Fe4Co3NiSi16 (P4/mmm) by r²SCAN -> cell volume per atom 12.7 Å^3/atom